Calculated properties

clean W(110), reaction HfCl4 → HfCl3* + Cl* at a full inhibitor layer of trimethoxy(phenyl)silane (bound by SiPh(OMe)3 → SiC9H13O3* + ½ H2; 1.3 per nm²), 1.48 nm² supercell; r2SCAN+rVV10; Bader charge of the reacting W atom at the transition state: 0.14 e; Bader charge of the reacting Hf atom at the transition state: 1.92 e; Bader charge of the reacting Cl atom at the transition state: -0.65 e